Simulation summary

Calculations on bis(cyclopentadienyl)dimethylhafnium adsorbed on bare Co(0001) surface (A = 0.84 nm², P = 10 Pa) with transition-state theory on r²SCAN+rVV10 yield a log10(θ) at adsorption-desorption equilibrium for the intact molecule, 250 °C, reactions ignored of -2.0. Calculations on the reaction C4H9O3P* + H* → C4H10 + O3P* at a full inhibitor layer of butylphosphonic acid (bound by BuPO3H2 → PC4H10O3* + H*; 2.8 per nm²) on (0001) surface of wurtzite CoO bearing 5.7 bridging OH groups per square nanometre, representing cobalt native oxide (A = 1.40 nm² per cell) with transition-state theory on rev-vdW-DF2//r²SCAN+rVV10 (remark: r2SCAN+rVV10 missed its lab check on layers' densities and losses; other bonds change too; this method nearly closes the oxide's gap) yield a forward activation energy from the Arrhenius equation at 250 °C of 2.74 eV and a log10[k₊ (s⁻¹)] for the forward reaction at 250 °C of -12.5. With transition-state theory on optB88-vdW//r²SCAN+rVV10, we obtain for the reaction Hf(NMe2)4 → C8H23HfN4* + H* (by C-H scission; Hf(NMe2)4 = tetrakis(dimethylamido)hafnium) at a full inhibitor layer of butanethiol (bound by BuSH → C4H9S* + ½ H2; 5.9 per nm²) on bare Cu(100) surface (A = 1.01 nm², P = 10 Pa) (remark: not checked against measurements; a surface atom is drawn up, over an unknown barrier; from a constrained structure, not a true saddle; with estimated vibrations) a common logarithm of the forward reaction rate coefficient (per second, from the adsorbed state) at 250 °C of -27.8. Calculations on HfCl4 adsorbed on a full inhibitor layer of acetone (bound by acetone → C3H5O* + ½ H2; 4.4 per nm²) on bare Ru(0001) surface (A = 1.57 nm² per cell) with optB88-vdW//r²SCAN+rVV10 (remark: not checked against measurements; it binds more strongly between the inhibitors; the inhibitors move aside, over an unknown barrier) yield an E_ads of the molecule (negative = bound) of -0.81 eV. With rev-vdW-DF2//r²SCAN+rVV10, we obtain for the reaction [C4H9S]* + LaCp3 → C5H5* + [C4H9S]La(C5H5)2 (LaCp3 = tris(cyclopentadienyl)lanthanum) at a full inhibitor layer of butanethiol (bound by BuSH + OH* → C4H9S* + H2O; 3.3 per nm²), less one molecule per cell, on a-HfO₂ (6.7 OH/nm²) (A = 1.19 nm² per cell) (remark: not checked against measurements; one patch of a glass that a learned potential made) a ΔEr for non-interacting reactants going to non-interacting products of 1.95 eV. Calculations on the reaction WF6 → WF5* + F* at a full inhibitor layer of bis(dimethylamino)dimethylsilane (bound by SiMe2(NMe2)2 → SiC4H12N* + C2H6N*; 1.3 per nm²) on bare W(110) surface (A = 1.48 nm² per cell) with r²SCAN+rVV10 (remark: the inhibitors move aside, over an unknown barrier) yield a Bader charge on the reacting F atom in the transition state of -0.75 e. With transition-state theory on rev-vdW-DF2//r²SCAN+rVV10, we obtain for bis(ethylcyclopentadienyl)ruthenium adsorbed on a full inhibitor layer of phenol (bound by phenol + OH* → C6H5O* + H2O; 4.1 per nm²) on a-SiO₂ (4.1 OH/nm²) (A = 1.45 nm², P = 10 Pa) (remark: not checked against measurements; one patch of a glass that a learned potential made; the slab has a lower form; with estimated vibrations) a log10(θ) at adsorption-desorption equilibrium for the intact molecule, 250 °C, reactions ignored of -7.5. Calculations on the reaction Si-H* + MoCl5 → Si-MoCl4* + HCl on H-terminated Si₀.₅Ge₀.₅(100)-(2×1) (one H per dimer atom) (A = 1.22 nm², P = 10 Pa) with transition-state theory on rev-vdW-DF2//r²SCAN+rVV10 (remark: this method missed its lab check on sticking probabilities; one random arrangement of the alloy; with estimated vibrations) yield a log₁₀ of the net reaction rate per surface site (s⁻¹) at 150 °C, side reactions ignored of 0.4, a log₁₀ of the net reaction rate per surface site (s⁻¹) at 250 °C, side reactions ignored of 0.3, a log₁₀ of the net reaction rate per surface site (s⁻¹) at 350 °C, side reactions ignored of 0.2 and a log₁₀ of the net reaction rate per surface site (s⁻¹) at 450 °C, side reactions ignored of 0.2. With HSE06-D3(BJ)//r²SCAN+rVV10, we obtain for the reaction C2H5O* + H2O → EtOH + OH* at a full inhibitor layer of ethanol (bound by EtOH + OH* → C2H5O* + H2O; 5.6 per nm²) on Cu2O(100) with 5.6 bridging OH per nm² (a model of copper's native oxide) (1.43 nm² cell) (remark: r2SCAN+rVV10 missed its lab check on layers' densities and losses; the gaseous product is hardly bound there) a reaction energy from the separated reactants to the adsorbed products of 0.35 eV. Calculations on the reaction Mo(PhEt)(PhEt·H)* + H2 → Mo(PhEt·H)(H2)* + PhEt on amorphous Al₂O₃ at 7.2 OH·nm⁻² bearing the O-Mo(PhEt)(PhEt·H)* species left when Mo(PhEt)2 reacts with O-H* and the H goes onto one ethylbenzene ring (A = 2.22 nm² per cell) with r²SCAN+rVV10 (remark: not checked against measurements; one patch of a glass that a learned potential made; the slab has a lower form) yield a ΔEr for non-interacting reactants going to non-interacting products of 2.18 eV. With transition-state theory on r²SCAN+rVV10, we obtain for the reaction [C6H6N]* + InMe3 → Me* + [C6H6N]InMe2* (InMe3 = trimethylindium) at a full inhibitor layer of aniline (bound by aniline → C6H6N* + ½ H2; 4.5 per nm²), less one molecule per cell, on TiN(100) (clean surface) (A = 1.78 nm², P = 10 Pa) (remark: not checked against measurements; the product can fall back, so it assumes a further step that takes 1 s; with estimated vibrations) a log₁₀ of the net reaction rate per surface site (s⁻¹) at 150 °C, side reactions ignored of -7.2, a log₁₀ of the net reaction rate per surface site (s⁻¹) at 250 °C, side reactions ignored of -8.6 and a log₁₀ of the net reaction rate per surface site (s⁻¹) at 350 °C, side reactions ignored of -9.5. With transition-state theory on optB88-vdW//r²SCAN+rVV10, we obtain for H2 adsorbed on β-Si3N4(0001) with 6.0 OH and 6.0 NH per nm², carrying the product of Ru(chd)(CO)3 → Ru(chd)(CO)2* + CO (A = 1.50 nm², P = 10 Pa) (remark: not checked against measurements; the reference surface relaxed to a lower form; the slab has a lower form) a log10(θ) at adsorption-desorption equilibrium for the intact molecule, 250 °C, reactions ignored of -7.7. Calculations on the reaction O-H* + MoCl5 → O-MoCl4* + HCl at a full inhibitor layer of butanal (bound by butanal + H* → C4H9O*; 3.0 per nm²), less one molecule per cell, on hydroxylated m-ZrO₂(1̄11) surface (4.5 bridging OH/nm²) (A = 1.33 nm² per cell) with rev-vdW-DF2//r²SCAN+rVV10 (remark: not checked against measurements) yield a TS energy relative to separated reactants of -0.71 eV, a ΔE‡ (from the adsorbed state) of 0.61 eV, a ΔE‡ shift of the TS level by the inhibitor (inhibited − uninhibited, best site on each) of 0.99 eV, a reaction energy from the separated reactants to the adsorbed products of -1.56 eV and a ΔEr for non-interacting reactants going to non-interacting products of -1.28 eV. With optB88-vdW//r²SCAN+rVV10, we obtain for the reaction C6H11* + H2 → C6H12 + H* at a full inhibitor layer of 3-hexyne (bound by hexyne + H* → C6H11*; 2.7 per nm²) on native oxide of tungsten, modeled as amorphous WO₃ with 4.1 OH per nm² (A = 1.46 nm² per cell) (remark: r2SCAN+rVV10 missed its lab check on layers' densities and losses; an approximate top, which may be no true saddle; one patch of a glass that a learned potential made) a ΔE‡ (from the adsorbed state) of 2.66 eV and a TS energy relative to separated reactants of 2.58 eV. Calculations on the reaction Hf(NMe2)4 → Hf(NMe2)3* + NMe2* (Hf(NMe2)4 = tetrakis(dimethylamido)hafnium) at a full inhibitor layer of aniline (bound by aniline → C6H6N* + H*; 2.7 per nm²), less one molecule per cell, on clean NiSi(010) (Pnma setting, b the shortest axis) (A = 1.13 nm² per cell) with rev-vdW-DF2//r²SCAN+rVV10 (remark: not checked against measurements; the slab has a lower form) yield a reaction energy from the separated reactants to the adsorbed products of -0.95 eV. Calculations on the reaction C4H12NSi* + NH3 → C4H14N2Si + H* at a full inhibitor layer of bis(dimethylamino)dimethylsilane (bound by SiMe2(NMe2)2 → SiC4H12N* + C2H6N*; 1.3 per nm²) on bare cubic TaN(100), distorted (1.54 nm² cell) with r²SCAN+rVV10 (remark: this method missed its lab check on layers' densities and losses; from a constrained structure, not a true saddle; its electronic state is in doubt; the ideal slab's distortion is peculiar to this cell) yield a TS energy relative to separated reactants of 1.71 eV. Calculations on the reaction MoCl5 → MoCl4* + Cl* at a full inhibitor layer of butyltrihydroxysilane (bound by Si(nBu)(OH)3 → SiC4H11O3* + ½ H2; 5.2 per nm²) on bare Mo(110) (1.54 nm² cell, gas at 10 Pa) with transition-state theory on r²SCAN+rVV10 (remark: not checked against measurements; each molecule is taken to wait as the bound ion; from a constrained structure, not a true saddle; includes a rearrangement of the surface; the adsorbed precursor is ionized, so this holds only at about one per cell; the inhibitors move aside, over an unknown barrier; the reference layer relaxed to a lower form; the top may be a constrained point on the way into the layer; with estimated vibrations) yield a log10 of the first-order pre-exponential factor for reaction of the adsorbed species in s⁻¹ at 400 °C of 12.2 and a common logarithm of the forward reaction rate coefficient (per second, from the adsorbed state) at 400 °C of -10.2. With optB88-vdW//r²SCAN+rVV10, we obtain for the reaction MoO2Cl2 → MoO2Cl* + Cl* at a full inhibitor layer of aniline (bound by aniline → C6H6N* + H*; 3.6 per nm²) on adsorbate-free (111) surface of CoSi₂ whose outermost trilayer is Si-Co-Si (A = 1.10 nm² per cell) (remark: not checked against measurements; from a constrained structure, not a true saddle; the inhibitors move aside, over an unknown barrier; the top may be a constrained point on the way into the layer) a TS energy relative to separated reactants of 0.06 eV and a ΔE‡ shift of the TS level by the inhibitor (inhibited − uninhibited, best site on each) of 2.50 eV. Calculations on the reaction C2H3O2* + H2 → AcOH + H* at a full inhibitor layer of acetic acid (bound by AcOH → C2H3O2* + ½ H2; 7.2 per nm²) on bare Pt(111) surface (A = 1.67 nm², P = 10 Pa) with transition-state theory on r²SCAN+rVV10 (remark: this method missed its lab check on layers' densities and losses; a bond of the adsorbed molecule is much longer than in the gas) yield an Ea(from adsorbed state, 250 °C) in the Arrhenius rate law of 0.21 eV, a log10 of the first-order pre-exponential factor for reaction of the adsorbed species in s⁻¹ at 250 °C of 13.4 and a common logarithm of the forward reaction rate coefficient (per second, from the adsorbed state) at 250 °C of 11.3. With transition-state theory on optB88-vdW//r²SCAN+rVV10, we obtain for tetrakis(ethylmethylamido)hafnium adsorbed on OH- and H-passivated Si(100)-(2×1) with one of each on every dimer and the OH groups lined up on a single side of the row (A = 1.18 nm² per cell) (remark: not checked against measurements; crowded by its periodic images) an activation energy for molecular desorption from the Arrhenius equation at 250 °C of 1.42 eV, a log10(k_des/s⁻¹) for molecular desorption at 150 °C of 5.2, a log10(k_des/s⁻¹) for molecular desorption at 250 °C of 8.5, a log10(k_des/s⁻¹) for molecular desorption at 350 °C of 10.6 and a log10(k_des/s⁻¹) for molecular desorption at 450 °C of 12.2.